Calculated properties

* Ba3(VO)2(PO4)4 (space group P-1), silicon atom occupying a vanadium lattice site (Si_{V}): r2SCAN with HSE06 band edges (0/+1) donor level above the valence band 0.97 eV
* Cr2Pt9Au (space group P4/mmm): r2SCAN main component V_zz of the EFG tensor at Au 4.56 ×10²¹ V/m², EFG asymmetry (Au) 0.00
* Ru2MnAl (space group P4/mmm): r2SCAN + SOC orbital moment of Mn for c-axis magnetisation 0.025 μ_B, m_L(Mn) with spins along the a direction 0.023 μ_B
* Ca2BiF (space group P2_1/c), calcium interstitial (Ca_{i}), under the most favorable growth conditions for the defect: r2SCAN+rVV10 with HSE06 band edges (remark: further charges may be stable) defect formation energy at the valence band maximum (q = +2) -0.24 eV
* Mn2PdPt3 (space group Pmc2_1): r2SCAN + SOC orbital moment of Pd for c-axis magnetisation 0.004 μ_B
* Fr2YbAgF6 (space group Fm-3m): r2SCAN volume 19.7 Å³/atom
* pyrite-type osmium ditelluride, r²SCAN-relaxed geometry: r2SCAN+DMFT at 600 K with a fixed double counting, paramagnetic calculated E_g 0.20 eV
* ScFe2Ga2C (space group P4/mmm): r2SCAN + SOC MAE per unit volume 0.076 MJ/m³, MAE 0.019 meV per magnetic atom
* Ir2B3 (space group P6_3/mmc): r2SCAN luminous transmittance T_lum for a 10 nm thin film 24 %
* TiRh4Ir (space group Cmmm): r2SCAN absolute value of eQV_zz/h at the iridium nucleus 212 MHz, maximum iridium nuclear quadrupole resonance (NQR) frequency 109 MHz
* RhAuBi4 (space group P4/mmm): r2SCAN+rVV10 main component V_zz of the EFG tensor at Au -1.85 ×10²¹ V/m², EFG asymmetry (Au) 0.00, absolute value of eQV_zz/h at the gold nucleus 24.5 MHz, maximum gold nuclear quadrupole resonance (NQR) frequency 12.3 MHz
* PdAuAl2 (space group P4/mmm): r2SCAN absolute value of eQV_zz/h at the gold nucleus 67.3 MHz, maximum gold nuclear quadrupole resonance (NQR) frequency 33.6 MHz
* tilasite (CaMg(AsO4)F), molybdenum atom occupying an arsenic lattice site (MoAs): HSE06 (-1/0) acceptor level below the conduction band 0.86 eV
* MgHfIr4Zn2 (space group P4/mmm): r2SCAN absolute value of eQV_zz/h at the hafnium nucleus 82.0 MHz, maximum hafnium nuclear quadrupole resonance (NQR) frequency 17.6 MHz, main component V_zz of the EFG tensor at Ir -1.57 ×10²¹ V/m², EFG asymmetry (Ir) 0.27, absolute value of eQV_zz/h at the iridium nucleus 31.0 MHz, maximum iridium nuclear quadrupole resonance (NQR) frequency 15.7 MHz
* CaAlSiH (space group P3m1), T/K = 600: r2SCAN c-axis lattice thermal conductivity 2.6 W/mK
* Ba2RhPtGa (space group P4/nmm): r2SCAN main component V_zz of the EFG tensor at Pt 4.81 ×10²¹ V/m², EFG asymmetry (Pt) 0.00
* tetragonal strontium titanate (space group I4/mcm), nickel atom occupying a titanium lattice site (NiTi): r2SCAN with HSE06 band edges (remark: further charges may be stable; By its imaginary polar vibration the perfect crystal would distort at 0 K, and these numbers are for the undistorted form) configuration-coordinate crossing-point barrier for electron capture by the 0 charge state 0.21 eV
* amorphous Sb60Se40: r2SCAN with HSE06's shift (remark: a learned potential made the glass; this method failed a lab check: Tauc gap, between like materials) calculated Tauc-plot optical bandgap 0.539 eV
* La6Co2C (space group C2/m): r2SCAN+rVV10 main component V_zz of the EFG tensor at Co 9.14 ×10²¹ V/m², EFG asymmetry (Co) 0.25, absolute value of eQV_zz/h at the cobalt nucleus 92.8 MHz, maximum cobalt nuclear quadrupole resonance (NQR) frequency 19.8 MHz, main component V_zz of the EFG tensor at C -1.26 ×10²¹ V/m², EFG asymmetry (C) 0.15
* rock-salt PaN(111)/4H SiC(0001)A interface: r2SCAN+rVV10 shortest nearest-neighbour distance across the interface 2.23 Å, interfacial dipole energy -2.79 eV
* Sc2Fe3Si (space group Amm2): r2SCAN + SOC MAE per unit volume 0.43 MJ/m³, MAE 0.078 meV per magnetic atom, anisotropy field B_a 1.5 T, hardness parameter κ 1.05, theoretical maximum energy product 96 kJ/m³
* BiMg2MnO6 (space group R3): r2SCAN + SOC MAE per unit volume -0.068 MJ/m³, MAE -0.047 meV per magnetic atom
* beta-sodium gallate: r2SCAN NLO coefficient d_powder 0.19 pm/V, largest nonlinear optical coefficient d with fundamental and second harmonic polarised in the same direction 0.27 pm/V, Miller's delta 0.027 pm/V
* RbNa2CrF8 (space group P-1): r2SCAN+U shifted to the HSE06 gap static refractive index n(0) 1.52, ε_∞ 2.31, 589 nm refractive index 1.54, birefringence in the long-wavelength limit 0.156, birefringence (λ = 589 nm) 0.187, constringence 27